DFT results

Compound, Space group, Case, Method, Remark, Result
BaLa2FeS5, I4/mcm, -, r2SCAN, -, maximum site-projected spin moment 3.330 μB
Ta5Mo, P4/mmm, -, EAM (force field), -, bulk elastic modulus 200 GPa
In3Ga3N5As, Cm, "O atom occupying a N lattice site (site 4 of 5), 1 in 15", HSE12s, -, D(E) averaged from about 0.4 eV below to about 0.4 eV above EF 0.039 states/eV per atom
(11-20)-oriented BaLa2Pt surface, R-3m, 8.4 Å film, HSE06, -, vacuum work function 2.64 eV
GeSi7, P-4m2, -, PBEsol, -, computed largest Eg near the Fermi energy 0.410 eV; computed energy of the lowest unoccupied state relative to the highest occupied state 0.410 eV
TaMoS4, P-6m2, "neutral antisite Ta on the Mo sublattice, 24-atom cell", rev-vdW-DF2, -, D(E) averaged from about 0.4 eV below to about 0.4 eV above EF 0.489 states/eV per atom
Mg2Ga2Te2Se3, C2/m, -, PET-OMAD-S+D3(BJ) (machine-learned potential), -, mean atomic volume 24.2 Å^3/atom
ZrS2, -, "N substituting for S in a sheet, 1 in 24", r2SCAN, doubtful, vacuum work function 7.08 eV